formula  system  functional  remark  mean bond distance around Ga [Å]  shortest Ga bond length [Å]  CN_eff(Ga)  greatest distance of any Ga atom from its ideal site [Å]  greatest distance of any O atom from its ideal site [Å]
BaTiO3-based perovskite alloy with 1 La on the Ba sublattice and 1 Ga on the Ti sublattice per 8 formula units  one SQS supercell relaxed to zero stress, R3m symmetry  r2SCAN+rVV10  not checked against measurements  2.030  2.022  6  0.05  0.09
perovskite BaTiO3 with 1 Ga for Ti and 1 Ta for Ti in 8 formula units  lowest arrangement found, stress-free, space group Cm  r2SCAN+rVV10  not checked against measurements  2.043  2.034  6  0.04  0.06
8-formula-unit perovskite BaZrO3 cell containing 1 Ga and 1 Nb in place of Zr atoms  lowest-energy configuration in the search, zero-stress geometry, symmetry C2/m  r2SCAN+rVV10  not checked against measurements; its symmetry isn't settled  2.055  2.017  5.7  0.00  0.10